First-principles data

| Crystal | Symmetry | System | lab value | Method | Result |
|---|---|---|---|---|---|
| Ba3BeN2O | P4/mmm | - | - | HSE06 | cell volume per atom 20.5 Å^3/atom |
| hexagonal ScMg$_3$ | No. 194 | - | - | AM05 | average DOS within approximately ±0.2 eV of the Fermi level 0.932 states/eV per atom |
| hexagonal Na$_3$Ca$_3$AsSb$_2$ | No. 189 | - | - | HSE06 | lowest q = 0 optical phonon frequency ν$_{opt}$ (minus sign if imaginary) 73.92 cm^-1 |
| ilmenite-type MgGeO3 | R-3 | -2% uniaxial strain along [0001] | unstrained MgGeO3 (hexagonal, R-3): a = 4.94, c = 13.76 Å (single crystal); unstrained MgGeO3 (ilmenite, R-3): density 4.97 g/cm³ | r2SCAN | a 4.960 angstrom; cell parameter along the c axis 13.47 angstrom; ρ$_{calc}$ 5.031 g/cm3; mean nearest-neighbour distance 1.890 angstrom; distance from oxygen to the closest atom in its first coordination shell 1.860 angstrom; first-shell O bond distance (max.) 2.156 angstrom |
| lanthanum scandium tantalum oxide LaScTa2O8 | C2, No. 5 | (100) in-plane biaxial strain of -1% | - | r2SCAN | static dielectric constant κ 30.3 |
| rhombohedral Ga$_5$AlP$_2$As$_4$ | No. 146 | +1.2% [1$\bar{1}$00] uniaxial strain | - | SevenNet-0 (machine-learned potential) | ΔE vs. the undeformed cell 0.827 meV per atom; tension-positive uniaxial stress 0.974 GPa |
| hexagonal ScIrSi | No. 189 | - | - | PBEsol | calculated band-gap energy 0.00 eV |
| rhombohedral CaGa$_2$As$_2$O$_7$ | No. 155 | - | - | HSE06 | a 5.186 angstrom; cell parameter along the c axis 23.73 angstrom; ρ$_{calc}$ 3.978 g/cm3; mean nearest-neighbour distance 1.835 angstrom |
| orthorhombic NiSi$_2$ | No. 58 | - | NiSi2 (Fm-3m): formation enthalpy -20.85 kcal/mol (298 K) | r2SCAN | heat of formation -0.16 eV/atom |
| Mg2CoZn2Cu | C2/m | - | - | LDA | average DOS within approximately ±0.2 eV of the Fermi level 0.446 states/eV per atom |
| SrZnOS | P63mc | - | - | MS0 | cell volume per atom 19.4 Å^3/atom |
| Ta2MoCN2 | Ama2 | - | - | r2SCAN | ρ$_{calc}$ 12.18 g/cm3; mean nearest-neighbour distance 2.071 angstrom; a 5.769 angstrom; unit cell dimension b 9.125 angstrom; cell parameter along the c axis 5.158 angstrom; average nearest-neighbor distance at the 6-coordinate Mo site 2.162 angstrom |